Calculated properties

Compound, System, Functional, Remark, "Lowest segregation energy, referenced to a substitutional site in bulk MoSi2 (negative values favour segregation) [eV]"
P substituting for Mo at the (103)[010] symmetric tilt grain boundary in C11b MoSi2, one solute atom per 0.99 nm², PBEsol, not checked against measurements, -1.40